Calculated properties

## low-cristobalite SiO2(101) (single-silanol coverage: 4.9 nm⁻²), band of the O-H stretch of hydrogen-bonded OH bonded to Si (the lower in wavenumber of 2 such; one mode per cell) at the reacting site after the step O-Ru(C5H5)(CO)2* + H2O → O-Ru(OH)(CO)2* + CpH (earlier: RuCpEt(CO)2 binds at O-H and loses Et as C2H6), 1.6 nm² cell
r²SCAN+rVV10 results
remark: not checked against measurements; the product may have lower forms
IR intensity per cell with the field normal to the surface: 540 km/mol

## hydroxylated (0001) face of La2O3 in the hexagonal phase with an areal density of 10.0 OH per nm², band of the bend of OH bonded to Hf and two La (the highest in wavenumber of 4 such; one mode per cell) at the reacting site after the step O-HfCl3* + H2O → O-HfCl2(OH)* + HCl (earlier: HfCl4 binds at O-H and loses Cl as HCl), 1.2 nm² cell
GGA-PBEsol results
remark: not checked against measurements; one of several forms of this termination; the product may have lower forms
IR intensity per cell with the field normal to the surface: 35 km/mol

## pristine Ru(0001), band of the symmetric C-H stretch of CH3 bonded to three Ru (2 modes per cell) at the reacting site before the step AlMe2* → AlMe* + Me* (earlier: AlMe3 monomer dissociates at its bond to Me), 1.0 nm² cell
rev-vdW-DF2 results
remark: not checked against measurements; one Me had left the Al atom beforehand, which the equation doesn't show; other bonds also changed, which the equation doesn't show
IR intensity per cell with the field normal to the surface: 0.3 km/mol

## Mo(110)-(2×1)-O with O in threefold hollows at half-monolayer coverage, band of the rock of CH3 bonded to Si (the highest in wavenumber of 3 such; 3 modes per cell) at the reacting site after the step SiMe3(NMe2) → SiMe3* + NMe2*, 1.1 nm² cell
r²SCAN+rVV10 results
remark: not checked against measurements; the product may have lower forms
IR intensity per cell with the field normal to the surface: 64 km/mol

## otherwise H-saturated Si(110) surface, band of the antisymmetric Ge-H stretch of GeH3 bonded to Ge (one mode per cell) at the reacting site after the step Ge2H6(g) → GeH3* + GeH3* (at two bonded surface atoms (bare Si and bare Ge)), 1.3 nm² cell
GGA-PBEsol results
remark: not checked against measurements; the product may have lower forms
IR intensity per cell with the field normal to the surface: 1.5 km/mol

## hydroxylated α-Al2O3(0001), with 15.3 bridging OH per nm², band of the O-H stretch of weakly hydrogen-bonded OH bonded to two Al (the higher in wavenumber of 2 such; one mode per cell) at the reacting site before the step O-SiMe3* + ZnEt2 → O-ZnEt* + SiMe3Et (earlier: SiMe3(NMe2) binds at O-H and loses NMe2 as HNMe2), 1.4 nm² cell
GGA-PBEsol results
remark: not checked against measurements
IR intensity per cell with the field normal to the surface: 61 km/mol

## bare monoclinic HfO2(-111), band of the antisymmetric Mo-F stretch of F bonded to Mo (one mode per cell) at the reacting site after the step MoF6 → MoF5* + F*, 1.3 nm² cell
rev-vdW-DF2 results
remark: not checked against measurements; other bonds also changed, which the equation doesn't show; the product may have lower forms
IR intensity per cell with the field normal to the surface: 0.0 km/mol

## (0001) face of beta-Si3N4 carrying 6.0 NH2 sites and 6.0 NH sites per nm², band of the symmetric N-H stretch of weakly hydrogen-bonded NH2 bonded to Si (4 modes per cell) at the reacting site before the step Ru(chd)(CO)3 → Ru(chd)(CO)2* + CO (chd = 1,3-cyclohexadiene), 1.5 nm² cell
GGA-PBEsol results
remark: not checked against measurements
IR intensity per cell with the field normal to the surface: 9.0 km/mol

## amorphous InGaZnO4 with 6.9 OH per nm², band of the bend of OH bonded to two Zn (the lower in wavenumber of 2 such; one mode per cell) at the reacting site before the step O-H* + O-ZnEt* → (O)2Zn* + C2H6 (earlier: ZnEt2 binds at O-H and loses Et as C2H6), 1.2 nm² cell
r²SCAN+rVV10 results
remark: not checked against measurements; one small patch, and a learned potential made the glass; less sure, as it couples to atoms that were held
IR intensity per cell with the field normal to the surface: 0.0 km/mol

## pristine W(110), band of the Ru-C stretch of C bonded to O, Ru and two W (mixed with the symmetric W-C stretch of C bonded to O, Ru and two W; the higher in wavenumber of 2 such; one mode per cell) at the reacting site after the step Ru(dmbd)(CO)3 → Ru(dmbd)(CO)2* + CO* (dmbd = 2,3-dimethylbutadiene), 1.1 nm² cell
r²SCAN+rVV10 results
remark: not checked against measurements; the product may have lower forms
IR intensity per cell with the field normal to the surface: 0.3 km/mol

## pristine Ir(111), band of the antisymmetric C-H stretch of CH2 bonded to C and Zn (mixed with the antisymmetric C-H stretch of CH3 bonded to C; one mode per cell) at the reacting site after the step ZnEt2 → ZnEt* + Et*, 1.0 nm² cell
rev-vdW-DF2 results
remark: not checked against measurements; the product may have lower forms
IR intensity per cell with the field normal to the surface: 0.2 km/mol

## zinc-blende ZnS(110) slab bearing two intact H2S, one SH and one H for every three surface Zn atoms, band of the Mo-O stretch of O bonded to Mo (the higher in wavenumber of 2 such; one mode per cell) at the reacting site after the step S-H* + MoO2Cl2 → S-MoO2Cl* + HCl, 1.2 nm² cell
GGA-PBEsol results
remark: not checked against measurements; the product may have lower forms
IR intensity per cell with the field normal to the surface: 60 km/mol

## clean Si0.25Ge0.75(001) with the 2×1 reconstruction, band of the antisymmetric C-H stretch of CH3 bonded to Si (2 modes per cell) at the reacting site after the step SiH3CH3(g) → SiH2CH3* + H* (at the two atoms of one dimer (bare Si and bare Si)), 2.5 nm² cell
GGA-PBEsol results
remark: not checked against measurements; the product may have lower forms
IR intensity per cell with the field normal to the surface: 1.4 km/mol

## AlN(10-10) slab with a single H adsorbed on every top-layer N and a single NH2 on every top-layer Al, band of the antisymmetric N-H stretch of NH2 bonded to Hf (2 modes per cell) at the reacting site before the step N-H* + N-Hf(NH2)3* → (N)2Hf(NH2)2* + NH3 (earlier: HfCl4 binds at N-H and loses Cl as HCl, then NH3 replaces the grafted group's Cl with NH2, releasing HCl (three times)), 0.9 nm² cell
r²SCAN+rVV10 results
remark: not checked against measurements
IR intensity per cell with the field normal to the surface: 1.9 km/mol

## Si0.5Ge0.5(100)-(2×1) with the single dangling bond of every dimer atom passivated by H, band of the bend of SiH bonded to three Ge (2 modes per cell) at the reacting site before the step Si-H* + Hf(NEtMe)4 → Si-Hf(NEtMe)3* + HNEtMe, 1.2 nm² cell
GGA-PBEsol results
remark: not checked against measurements; one random arrangement of the alloy
IR intensity per cell with the field normal to the surface: 0.1 km/mol

## bare InP(110) surface with no adsorbates, band of the symmetric Mo-O stretch of O bonded to In and Mo (one mode per cell) at the reacting site after the step MoO2Cl2 → MoO2Cl* + Cl*, 1.5 nm² cell
r²SCAN+rVV10 results
remark: not checked against measurements; the product may have lower forms
IR intensity per cell with the field normal to the surface: 0.4 km/mol